Computed values

Crystal  Symmetry  Functional  Result
Ni3Cr2Sb(PO4)6  R3  r²SCAN+U  Bader volume averaged over Ni sites 8.4 Å3; Bader volume averaged over Cr sites 8.8 Å3; Bader volume averaged over Sb sites 8.8 Å3; Bader volume averaged over P sites 2.9 Å3; Bader volume averaged over O sites 14.6 Å3
TlPbHgCl5  C2/c  r²SCAN+rVV10  Bader volume averaged over Tl sites 32.9 Å3; Bader volume averaged over Pb sites 24.5 Å3; Bader volume averaged over Hg sites 25.1 Å3; Bader volume averaged over Cl sites 33.3 Å3
tetragonal Tl2SnClF5  I4mm  r²SCAN+rVV10  Bader volume averaged over Tl sites 28.6 Å3; Bader volume averaged over Sn sites 9.5 Å3; Bader volume averaged over Cl sites 26.2 Å3; Bader volume averaged over F sites 15.6 Å3
tetragonal Ag5Sb4  I4/mmm  DFT-r2SCAN  Bader volume averaged over Ag sites 18.8 Å3; Bader volume averaged over Sb sites 25.9 Å3
orthorhombic LuCmSe3  Cmcm  r²SCAN+rVV10  Bader volume averaged over Lu sites 14.2 Å3; Bader basin volume averaged over Cm sites 20.2 Å3; Bader volume averaged over Se sites 30.7 Å3
trigonal NaTlBaCl6  P312  r²SCAN+rVV10  Bader volume averaged over Na sites 8.8 Å3; Bader volume averaged over Tl sites 17.6 Å3; Bader volume averaged over Ba sites 28.4 Å3; Bader volume averaged over Cl sites 34.9 Å3
monoclinic Mg3Pd6Al  P21/m  DFT-r2SCAN  Bader volume averaged over Mg sites 5.4 Å3; Bader volume averaged over Pd sites 21.5 Å3; Bader volume averaged over Al sites 6.6 Å3
Cu6GaSn  Pmm2  DFT-r2SCAN  Bader volume averaged over Cu sites 12.3 Å3; Bader volume averaged over Ga sites 13.4 Å3; Bader volume averaged over Sn sites 17.3 Å3
RhPt9Zn2  P4/mmm  DFT-r2SCAN  Bader volume averaged over Rh sites 13.3 Å3; Bader volume averaged over Pt sites 16.1 Å3; Bader volume averaged over Zn sites 9.7 Å3
tetragonal Sc4FeIn3  P4/mmm  DFT-r2SCAN  Bader volume averaged over Sc sites 13.0 Å3; Bader volume averaged over Fe sites 23.0 Å3; Bader volume averaged over In sites 30.7 Å3
trigonal YSc3C2Se2  P3m1  DFT-r2SCAN  Bader volume averaged over Y sites 14.0 Å3; Bader volume averaged over Sc sites 10.2 Å3; Bader volume averaged over C sites 19.6 Å3; Bader volume averaged over Se sites 27.4 Å3
triclinic C16H15CdClN2O2S  P-1  r²SCAN+rVV10  Bader volume averaged over N sites 16.9 Å3; Bader volume averaged over H sites 6.3 Å3; Bader volume averaged over Cd sites 15.9 Å3; Bader volume averaged over C sites 10.1 Å3; Bader volume averaged over O sites 14.2 Å3; Bader volume averaged over S sites 32.0 Å3